Simulation summary

## Y2CoRhO6 (#14)
r2SCAN+U results
enthalpy of formation: -2.56 eV/atom

## CsPuO2(CO3) (#194)
r²SCAN results
enthalpy of formation: -2.47 eV/atom

## cobalt (#191)
r²SCAN results
enthalpy of formation: 0.10 eV/atom
experiment: Co (β, fcc, Fm-3m): formation enthalpy = 0.11 kcal/mol (298 K, relative to hexagonal α-Co)

## Cs2Li3Br5 (C2/m)
r2SCAN+rVV10 results
enthalpy of formation: -1.86 eV/atom

## TiNbCo4 (#216)
r²SCAN results
enthalpy of formation: -0.12 eV/atom

## Na2RuH6 (Cmcm)
r²SCAN results
enthalpy of formation: -0.21 eV/atom

## Cs3Ru2Cl9 (#194)
r2SCAN+rVV10 results
enthalpy of formation: -1.57 eV/atom

## La6AgAl (I4/mmm)
r²SCAN results
enthalpy of formation: -0.16 eV/atom

## MnH2I5 (#1)
r2SCAN+U+rVV10 results
enthalpy of formation: -0.21 eV/atom

## CeY2Pb7 (#65)
r²SCAN results
enthalpy of formation: -0.50 eV/atom

## C26H16F8P2 (#2)
r2SCAN+rVV10 results
enthalpy of formation: -0.30 eV/atom

## Au4In2SnBi (#69)
r²SCAN results
enthalpy of formation: -0.12 eV/atom

## BaNi2S3 (Cmcm)
r²SCAN results
enthalpy of formation: -1.07 eV/atom

## CuFeAsO6 (C2/c)
r2SCAN+U results
enthalpy of formation: -1.09 eV/atom

## Mg2NiPt (I4/mmm)
r²SCAN results
enthalpy of formation: -0.53 eV/atom

## SrMg2Zn (Cmcm)
r²SCAN results
enthalpy of formation: -0.16 eV/atom